Calculated properties

At the DFT (r2SCAN) level, tetragonal Y-Mg-Rh-Cu compound Y₄MgRh₂Cu (P4/mmm) shows a cell volume per atom of 21.5 Å^3/atom.

According to r²SCAN+rVV10 shifted to the HSE06 gap, monoclinic rubidium dysprosium bismuth telluride (Rb₃DyBi₂Te₆) (C2/m) has a n(589 nm, E ⊥ ab) of 3.14, an a-axis refractive index at 589 nm of 3.95 and a RI at 589 nm (along b) of 3.96.